r2SCAN+rVV10 gives CF₄* on rutile TiO₂(110) fluorinated with 5.2 on-top and 5.2 bridging F per nm² (intact molecule, surface coverage 0.87 nm^-2) (remark: not checked against measurements; depends on the slab's thickness; the surface is metastable, as it has a lower form) an adsorption energy (negative if bound) of -0.22 eV. DFT (PBEsol) gives the band of the O-H stretch of weakly hydrogen-bonded OH bonded to two Al (the higher in wavenumber of 2 such; one mode per cell) at the reacting site before the step O-H* + O-SiMe2(NMe2)* → (O)2SiMe2* + HNMe2 (earlier: SiMe2(NMe2)2 binds at O-H and loses NMe2 as HNMe2) on hydroxylated α-Al2O3(0001), with 15.3 bridging OH per nm² (1.4 nm² cell) (remark: such values missed their lab check in r2SCAN+rVV10) a harmonic wavenumber of 3751 cm-1. optB88-vdW//rev-vdW-DF2 predicts that CF₂C(O)O on O-precovered Ir(111) (5.8 O/nm²) (in-plane cell area 1.03 nm²) (remark: the same calculation in rev-vdW-DF2 missed its lab check on clean surfaces) has a formation energy (against H2O(g), CH4(g), HF(g) and H2(g)) of 4.12 eV and a change in adsorption energy from the clean surface (positive if weaker) of 0.29 eV. r2SCAN+rVV10 on rev-vdW-DF2 geometries gives an ordered monolayer of the alcohol C8H18O (R-OH → RO* + H*, R = octyl, H* on a surface anion) on unpassivated (010) face of β-Ga₂O₃ (remark: this kind of calculation missed its lab check; at one density or more, includes a rearrangement of the surface) a packing density with the lowest energy per molecule (out of 1.46, 2.91 and 4.37) of 1.46 molecules/nm². HSE06 hybrid DFT predicts that an interstitial Li atom next to substitutional La on the Hf site in monoclinic HfO₂ (P2₁/c) (charge +2, spin 1, about C1 symmetry, nucleus: O with 1 Li at 2.03 Å, 2 Hf at 2.08 to 2.30 Å, 1 O at 2.22 Å and 1 La at 2.38 Å, with the most spin) has an isotropic ¹⁷O hyperfine coupling a of -34.3 MHz, an axial ¹⁷O hyperfine coupling b (A∥ = a + 2b) of -42.4 MHz, a quadrupole coupling eQVzz/h of ¹⁷O of -8.86 MHz, a field-gradient asymmetry η of 0.10, a net spin on the atom (in its Voronoi cell) of 0.534 electrons and a net s spin on the atom (in its PAW sphere) of 0.012 electrons. r2SCAN meta-GGA gives an O atom (bonded to 2 In and 2 Zn; 2.50 Å from the defect) at an O vacancy holding two H (charge 0; as two H on metals; the missing O was bonded to 3 In and 1 Zn; nearest metals Zn at 1.9 Å, In at 2.1 Å, In at 2.2 Å, In at 2.8 Å and In at 3.0 Å) in a-InZnO (In:Zn = 1:1) (remark: such values missed their lab check; a learned potential made the glass; the sign means little, as η is near 1) a quadrupole coupling C_Q of ¹⁷O of 2.08 MHz and a field-gradient asymmetry η of 0.93. LAK on r2SCAN geometries gives an In atom (bonded to 5 O at 2.10 to 2.17 Å) in a-InGaO (In:Ga = 2:1) (defect-free, melt-quenched sample 4) (remark: such values missed their lab check, which had only other elements; a learned potential made the glass; the sign means little, as η is near 1) a quadrupole coupling C_Q of ¹¹⁵In of 200 MHz. harmonic transition-state theory on RPBE//rev-vdW-DF2 predicts that the MoSi₂(10-11) surface reaction MoI₃* → MoI₂* + I* (hexagonal crystal structure, Si-terminated slab) (remark: the surface itself rearranges; no saddle, as the path falls straight to the products) has a log10 of the forward rate constant in s⁻¹ (200 °C) of 12.4, a log10 of the forward rate constant in s⁻¹ (300 °C) of 12.4, a log10 of the forward rate constant in s⁻¹ (400 °C) of 12.4 and a log10 of the backward rate constant in s⁻¹ (300 °C, per site at unit coverages) of 7.7. rev-vdW-DF2//r2SCAN+rVV10 predicts that the etch reaction AlF3(s) + Htfac(g) → AlF2(tfac)(g) + HF(g) (tfac = trifluoroacetylacetonate) of AlF₃ in its bulk form (R-3c) (remark: only r2SCAN+rVV10 has a lab check's verdict) has an overall reaction energy per atom removed of 1.95 eV. r2SCAN meta-GGA predicts that a Zn atom (bonded to 4 O; 3.06 Å from the defect) at an O vacancy (charge +2; the missing O was bonded to 4 Zn; nearest metals Zn at 2.1 Å, Zn at 2.4 Å, Zn at 2.5 Å, Zn at 3.1 Å and Zn at 3.2 Å) in amorphous In-Zn oxide (In:Zn = 1:5) (remark: such values missed their lab check; a learned potential made the glass; includes a lasting rearrangement of the glass) has a quadrupole coupling C_Q of ⁶⁷Zn of 24.0 MHz and a field-gradient asymmetry η of 0.54. finite-field PBEsol predicts that those unreacted Si-H bonds that were held in place (14 per cell) around the step BH3(g) + H* → BH2* + H2(g) (at a surface Si atom) on hydrogen-covered 2×1 silicon (001) surface (in-plane cell area of 2.4 nm²) (remark: not checked against measurements; other bonds also changed, which the equation doesn't show; each bond is taken as a local mode) has a summed infrared intensity of their stretches (before the step, field normal to the surface) of 188 km/mol. ωB97M-V/C-PCM//B3LYP-D4 gives HF-mediated Si–N bond cleavage in the SiF₃-N(SiH₃)₂ cluster model of SiN_x in water (1 extra explicit H2O, 1 M etchant, associative mechanism) (remark: this method missed its lab check; no saddle was found, so a constrained structure stands in for it) a Gibbs energy of the fourth transition state relative to the separated reactants (Si-N breaks, 25 °C) of 6.5 kJ/mol.